Computed values

r²SCAN ΔSCF on r²SCAN+rVV10 geometries predicts that a Cl atom (bonded to Hf; Cl-Hf 2.35 Å) of intact adsorbed HfCl4 on Al2O3 (amorphous, bare surface) (coverage 0.90 per nm²) (remark: not checked against measurements; one small patch, and a learned potential made the glass; at best metastable, as a reacted form is lower) has a Cl 2p3/2 XPS chemical shift referenced to the Cl atom bonded to Hf in the free HfCl4 molecule of -2.04 eV, an initial-state part of BE(Cl 2p3/2) − BE(2p3/2 of Hf-bonded Cl in HfCl4 gas) of -1.15 eV and a core-hole screening part of the Cl 2p3/2 CLS relative to Cl bonded to Hf in an isolated HfCl4 molecule of -0.89 eV.